First-principles data

1. MgSiN2 (space group R-3m): AM05 ΔE relative to Pna21 164.3 meV atom⁻¹